Calculated properties

Formula, Space group, Method, Result
BaSrTi2O6, R3m, SevenNet-l3i5 (machine-learned potential), stiffness matrix element C44 27.34 GPa; mixing enthalpy with respect to R3m BaTiO3 and R3m SrTiO3 8.329 meV atom⁻¹; ν (Hill average) 0.334; polycrystalline P-wave velocity 5.461 km s⁻¹; transverse wave speed cT in a polycrystalline solid 2.724 km s⁻¹; Debye temperature ΘD from the average sound velocity 387.5 K
La2Mg3Sr, "P4/mmm, tetragonal", MACE-MPA-0 (machine-learned potential), stiffness matrix element C44 27.68 GPa; ν (Hill average) 0.256; polycrystalline P-wave velocity 3.924 km s⁻¹; transverse wave speed cT in a polycrystalline solid 2.249 km s⁻¹; Debye temperature ΘD from the average sound velocity 232.5 K
SnFr2I4, "I4/mmm, tetragonal", PET-MAD-S 1.6+D3(BJ) (machine-learned potential), stiffness matrix element C44 2.63 GPa; ν (Hill average) 0.326; polycrystalline P-wave velocity 2.052 km s⁻¹; transverse wave speed cT in a polycrystalline solid 1.043 km s⁻¹; Debye temperature ΘD from the average sound velocity 93.39 K
ordered Zn2S0.5Se0.5Po, "I-42m, tetragonal", PET-MAD-S 1.6 (machine-learned potential), stiffness matrix element C44 31.64 GPa; highest zone-center phonon frequency of the computed cell 260.9 cm⁻¹; ν (Hill average) 0.303; polycrystalline P-wave velocity 3.644 km s⁻¹; transverse wave speed cT in a polycrystalline solid 1.937 km s⁻¹; Debye temperature ΘD from the average sound velocity 217.4 K
AlFe4VSi2, "R-3m, rhombohedral", PET-OMat-S (machine-learned potential), stiffness matrix element C44 134.1 GPa; ν (Hill average) 0.254; polycrystalline P-wave velocity 7.851 km s⁻¹; transverse wave speed cT in a polycrystalline solid 4.511 km s⁻¹; Debye temperature ΘD from the average sound velocity 671.2 K
ordered Cd0.5Zn0.5Te, "I-42d, tetragonal", r2SCAN, stiffness matrix element C44 26.43 GPa; ν (Hill average) 0.312; polycrystalline P-wave velocity 3.523 km s⁻¹; transverse wave speed cT in a polycrystalline solid 1.840 km s⁻¹; Debye temperature ΘD from the average sound velocity 194.2 K
Na2AgPO4, I-42m, SevenNet-0 (machine-learned potential), stiffness matrix element C44 23.40 GPa; ν (Hill average) 0.351; polycrystalline P-wave velocity 4.686 km s⁻¹; transverse wave speed cT in a polycrystalline solid 2.244 km s⁻¹; Debye temperature ΘD from the average sound velocity 309.4 K
Ni2LaBaAs2, "P-3m1, trigonal", MACE-MPA-0 (machine-learned potential), stiffness matrix element C44 34.54 GPa; ν (Hill average) 0.273; polycrystalline P-wave velocity 4.213 km s⁻¹; transverse wave speed cT in a polycrystalline solid 2.356 km s⁻¹; Debye temperature ΘD from the average sound velocity 276.8 K